{"formula": "HfSi5N8", "sg": "#166", "xc": "LDA", "remark": "doubtful: it includes the strain energy of another functional's geometry", "ΔH_f [eV per atom]": -1.2}
{"formula": "Si2CGe", "sg": "P3m1", "xc": "PET-OMat-S (machine-learned potential)", "ΔH_f [eV per atom]": 0.3}
{"formula": "Pb2HfNbO6", "sg": "P4/mmm", "xc": "PBEsol", "ΔH_f [eV per atom]": -2.3}
{"formula": "tetragonal BaO2", "lab value": "formation enthalpy -152.4 kcal/mol (291 K)", "xc": "r2SCAN", "ΔH_f [eV per atom]": -2.1}
{"formula": "PtSnS2Se2", "sg": "#10", "xc": "optB88-vdW", "ΔH_f [eV per atom]": -0.4}
{"formula": "ordered GaP0.8As0.2", "sg": "#8", "xc": "PBEsol", "ΔH_f [eV per atom]": -0.4}
{"formula": "ordered Cd0.5Mg0.5S0.75Te0.25", "sg": "#156", "xc": "r2SCAN+D3(BJ)", "remark": "doubtful: it includes the strain energy of another functional's geometry", "ΔH_f [eV per atom]": -1.1}
{"formula": "PF4I", "sg": "#129", "xc": "PET-MAD-S 1.6 (machine-learned potential)", "ΔH_f [eV per atom]": -2.1}
{"formula": "2H-ZnS", "lab value": "ZnS (phase not stated): formation enthalpy -206 kJ/mol, or -1.068 eV/atom (298 K)", "xc": "WC", "remark": "doubtful: it includes the strain energy of another functional's geometry", "ΔH_f [eV per atom]": -0.8}
{"formula": "PdPt2Fe", "sg": "#123", "xc": "PBEsol", "remark": "not the ground state", "ΔH_f [eV per atom]": -0.2}
{"formula": "GaBC", "sg": "P-6m2", "xc": "PBE", "ΔH_f [eV per atom]": 0.2}
{"formula": "HfZr4C2O3", "sg": "R-3m", "xc": "PBE", "ΔH_f [eV per atom]": -1.9}